{"compound": "Ti2GeSi3", "space_group": "P2/c", "system": "+2% biaxial strain in the (001) plane, other dimensions held", "method": "PET-OMat-S (machine-learned potential)", "energy relative to the unstrained structure [meV per atom]": 9.809, "average in-plane stress (tensile positive) [GPa]": 5.117}
{"compound": "trigonal ordered Si0.5Ge0.5", "space_group": "P3m1, no. 156", "system": "+1.5% uniaxial strain along [0001]", "method": "Tersoff (force field)", "energy relative to the unstrained structure [meV per atom]": 2.423, "longitudinal stress in uniaxial tension (+) or compression (−) [GPa]": 2.408}
{"compound": "LaCuOSe", "space_group": "P4/nmm", "system": "-2.4% biaxial strain in the (001) plane, other dimensions held", "method": "r2SCAN+D3(BJ)", "energy relative to the unstrained structure [meV per atom]": 16.18, "average in-plane stress (tensile positive) [GPa]": -6.200}
{"compound": "orthorhombic Fe-Co-Ni compound Fe3Co2Ni", "space_group": "Cmmm, no. 65", "system": "-1.5% uniaxial strain along [100]", "method": "PET-OMat-S (machine-learned potential)", "energy relative to the unstrained structure [meV per atom]": 1.102, "longitudinal stress in uniaxial tension (+) or compression (−) [GPa]": -2.042}